Simulation summary

Calculations on rhombohedral GaAl3O6 (space group R-3) (R-3-ordered, unlike-pair fraction 50%) with revTPSS (remark: doubtful: it includes the strain energy of another functional's geometry) yield an energy relative to the R3 order of 3.526 meV/atom. With HSE06 hybrid DFT, we obtain for Li2SbAsO6 (space group R-3) (R-3 order with 0% unlike pairs) (remark: doubtful: it includes the strain energy of another functional's geometry) an energy relative to the R3 order of 29.20 meV/atom. With DFT (PBE), we obtain for rhombohedral Ga3AlO6 (space group R-3) (remark: doubtful: it includes the strain energy of another functional's geometry) an energy relative to the R3 order of 1.849 meV/atom. Calculations on rhombohedral Na2NbSbO6 (space group R-3) (R-3-ordered, unlike-pair fraction 100%) with DFT (PBE) yield an energy relative to the R3 order of 1.639 meV/atom. Calculations on rhombohedral InGaAl2O6 (space group R32) (R32-ordered, unlike-pair fraction 100%) with PBEsol+D3(BJ) (remark: doubtful: it includes the strain energy of another functional's geometry) yield an energy relative to the R3 order of 33.13 meV/atom. Calculations on rhombohedral InGa3O6 (space group R-3) (R-3-ordered, unlike-pair fraction 12%) with PBE+D3 (remark: doubtful: it includes the strain energy of another functional's geometry) yield an energy relative to the R3 order of 2.263 meV/atom. Calculations on rhombohedral In3GaO6 (space group R32) (R32-ordered, unlike-pair fraction 50%) with SevenNet-l3i5 (machine-learned potential) yield an energy relative to the R3 order of 18.45 meV/atom. Calculations on BiInGa2O6 (space group R-3) (R-3 order with 0% unlike pairs) with PBE+D3 (remark: doubtful: it relaxed to a cell whose proportions differ from the given one's by over 8%) yield an energy relative to the R3 order of -8.722 meV/atom. With WC, we obtain for KLiNb2O6 (space group R3m) (R3m order with 70% unlike pairs) (remark: doubtful: it includes the strain energy of another functional's geometry) an energy relative to the R3 order of 228.9 meV/atom. With SevenNet-0 (machine-learned potential), we obtain for rhombohedral In3ScO6 (space group R-3) (R-3-ordered, unlike-pair fraction 12%) an energy relative to the R3 order of -8.095 meV/atom.